Calculated properties

Ca5Pd6Ge6 (Im-3m, cubic); PBEsol, Reuss's bound at 300 K; Reuss bulk modulus at 300 K by PBEsol: 76.5 GPa